{"compound": "nickel selenide (Ni2Se3)", "space_group": "R-3c, no. 167", "system": "(0001) surface, 13.0 Å thick", "method": "r2SCAN", "mean density of states in a window of roughly ±0.4 eV centred on EF [states/eV per atom]": 0.559}
{"compound": "MnFeAu4Pd3", "space_group": "Cm", "method": "TASK", "mean density of states in a window of roughly ±0.4 eV centred on EF [states/eV per atom]": 0.434, "spin polarisation in the vicinity of the Fermi level [%]": -36.43, "largest on-site spin moment [Bohr magnetons]": 4.360}
{"compound": "CuGePS(11-20) slab", "space_group": "R3m, no. 160", "system": "3.7 Å thick", "method": "r2SCAN", "⟨dNN⟩ [angstrom]": 2.208, "distance between the top and bottom atomic planes of the slab [angstrom]": 2.386, "minimum nearest-neighbour distance [angstrom]": 2.189}
{"compound": "barium strontium copper germanide (BaSrCuGe)", "system": "film, in (11-20) orientation,, thickness ≈ 9 Å, indices referred to the ordered cell, La substituted for the outermost Ba", "method": "HSE06", "mean density of states in a window of roughly ±0.2 eV centred on EF [states/eV per atom]": 0.302, "spin polarisation in the vicinity of the Fermi level [%]": 63.11, "largest on-site spin moment [Bohr magnetons]": 0.119}
{"compound": "Ti4FeRh", "space_group": "P4/mmm", "system": "(110) surface, 4.2 Å film", "method": "vdW-DF2", "remark": "doubtful", "mean density of states in a window of roughly ±0.2 eV centred on EF [states/eV per atom]": 1.544}
{"compound": "lead cadmium sulfide (PbCd3S4)", "space_group": "Pm, no. 6", "system": "O_i^{0} center, 32-atom host supercell, chemical potentials taken from the elemental phases", "method": "r2SCAN", "energy of formation [eV]": 0.30}
{"compound": "Zn3CdGa2N2O4", "space_group": "P1", "method": "SevenNet-l3i5 (machine-learned potential)", "E_f [eV atom⁻¹]": -1.05}
{"compound": "lanthanum palladium phosphide (LaPdP)", "space_group": "P6_3/mmc, no. 194", "system": "(11-20) surface, 4.2 Å thick", "method": "HISS", "theoretical band gap [eV]": 1.36}
{"compound": "C54 titanium disilicide", "space_group": "Fddd, no. 70", "method": "PBEsol", "mean density of states in a window of roughly ±0.4 eV centred on EF [states/eV per atom]": 0.360}
{"compound": "BaNi2Si", "space_group": "R-3m", "method": "r2SCAN+rVV10", "mean density of states in a window of roughly ±0.2 eV centred on EF [states/eV per atom]": 0.680, "Fermi velocity averaged over the Fermi surface [10⁵ m/s]": 4.319}
{"compound": "scandium palladium germanide (ScPd7Ge2)", "system": "film, in (100) orientation,, thickness ≈ 8 Å, indices referred to the ordered cell, Pt substituted for the outermost Pd", "method": "r2SCAN", "theoretical band gap [eV]": 0.00}
{"compound": "Cu4Sr4Sb3As", "space_group": "I4mm, no. 107", "method": "r2SCAN", "volume per atom [Å³/atom]": 24.9}
{"compound": "Ca-Pt-Ga-Sn compound Ca2Pt2GaSn3", "space_group": "Cm, no. 8", "system": "(010) surface, 8.7 Å thick", "method": "PBEsol", "⟨dNN⟩ [angstrom]": 2.721, "distance between the top and bottom atomic planes of the slab [angstrom]": 7.110, "minimum nearest-neighbour distance [angstrom]": 2.496}
{"compound": "Mo4Se5Te3", "space_group": "P1, no. 1", "system": "P_Te center (site 1 of 3), 1 in every 6 substituted", "method": "HSE06+D3(BJ)", "remark": "doubtful: it includes the strain energy of another functional's geometry", "energy of substitution [eV]": 0.70}
{"compound": "magnesium thallium tin telluride (MgTl2SnTe4)", "space_group": "I-42m, no. 121", "system": "Al_Sn center, 1 in every 4 substituted", "method": "HSE06", "theoretical widest DOS gap near the Fermi level EF [eV]": 0.883, "theoretical E_gap (HOMO-LUMO) [eV]": 0.000}
{"compound": "cubic perovskite FeCsF3", "method": "r2SCAN", "remark": "doubtful: the run may have ended in a false, metastable or unconverged electronic or spin state", "mean density of states in a window of roughly ±0.4 eV centred on EF [states/eV per atom]": 0.491}
{"compound": "Nb2CrPt9", "space_group": "P4/mmm", "system": "neutral Pt vacancy (site 3 of 4), 24-atom cell", "method": "PBEsol", "mean density of states in a window of roughly ±0.4 eV centred on EF [states/eV per atom]": 0.639, "spin polarisation in the vicinity of the Fermi level [%]": 37.76, "cell spin magnetic moment [Bohr magnetons]": 8.299, "largest on-site spin moment [Bohr magnetons]": 3.393}
{"compound": "Cu2MgSiS2TeSe", "space_group": "Cm, no. 8", "method": "MACE-MPA-0 (machine-learned potential)", "S-wave velocity of the polycrystalline material [km/s]": 2.224, "Debye temperature derived from elastic moduli [K]": 265.3}
{"compound": "Zr2VN2", "space_group": "C2/m", "method": "LDA", "mean density of states in a window of roughly ±0.2 eV centred on EF [states/eV per atom]": 0.420}
{"compound": "AlRbF2Cl2", "space_group": "P4/mmm, no. 123", "method": "LDA", "bulk modulus B0 [GPa]": 61}
{"compound": "Sc-Fe-Co compound Sc2FeCo3", "space_group": "P6_3/mmc, no. 194", "system": "(10-10) surface, 4.2 Å thick", "method": "HSE06", "magnetic moment per atom [μB per atom]": 1.12}
{"compound": "strontium iridium rhodium oxide (SrIrRhO6)", "space_group": "P312, no. 149", "method": "r2SCAN", "magnetic moment per atom [μB per atom]": 0.23}
{"compound": "Cs6OTe2", "space_group": "P-3", "system": "Sb substituting for Te, 1 in 6", "method": "r2SCAN", "remark": "doubtful", "cell spin magnetic moment [Bohr magnetons]": 1}
{"compound": "yttrium tin carbide (Y2SnC)", "space_group": "P6_3/mmc, no. 194", "system": "(11-20) surface, 3.6 Å thick", "method": "LDA", "remark": "doubtful: it includes the strain energy of another functional's geometry", "surface formation energy [J m-2]": 1.12}
{"compound": "indium tin telluride (In4SnTe5)", "space_group": "I4/mmm, no. 139", "system": "(110) surface, 12.4 Å thick", "method": "HSE06", "theoretical band gap [eV]": 0.00}
{"compound": "Sc6SiSe5", "system": "film, in (010) orientation,, ~12 Å thick ({110} of the parent cubic lattice), outermost Sc replaced by Y", "method": "LDA", "work function [eV]": 3.07}
{"compound": "Ag4AlGa3S8", "space_group": "C2", "method": "rMS-RPBEl", "harmonic average of the effective mass of holes over crystal directions [m_0]": 0.642}
{"compound": "calcium palladium silver arsenide (Ca2Pd3AgAs4)", "space_group": "P-4m2, no. 115", "system": "Cd_Ag center, 1 in every 4 substituted", "method": "SG4", "mean density of states in a window of roughly ±0.4 eV centred on EF [states/eV per atom]": 0.341}
{"compound": "GdPtP", "system": "(11-20) film, about 10 Å thick", "method": "PBEsol", "mean density of states in a window of roughly ±0.2 eV centred on EF [states/eV per atom]": 0.383, "spin polarisation in the vicinity of the Fermi level [%]": -5.10, "largest on-site spin moment [Bohr magnetons]": 6.788}
{"compound": "Mn2ZrWO8", "space_group": "Cmmm", "system": "(010) surface, 10.5 Å film", "method": "r2SCAN+rVV10", "remark": "not the ground state", "EA [eV]": 5.69}
{"compound": "InAlAs2", "space_group": "P3m1", "system": "Si substituting for Al, 1 in 9", "method": "PET-OMAD-S+D3(BJ) (machine-learned potential)", "energy of substitution [eV]": 1.05}
{"compound": "YScGe2", "space_group": "Pmc21", "method": "r2SCAN+SOC", "remark": "doubtful: it includes the strain energy of another functional's geometry", "E_f [eV atom⁻¹]": -0.92}